Calculated properties

PBE+D3(BJ) predicts that In<sub>2</sub>AlGaO<sub>6</sub> (space group Pm) (remark: doubtful: it includes the strain energy of another functional's geometry) has an energy of mixing ΔE<sub>mix</sub> (reference states: GaAl<sub>3</sub>O<sub>6</sub> and GaIn<sub>3</sub>O<sub>6</sub>, both in space group Pm) of 92.01 meV/atom.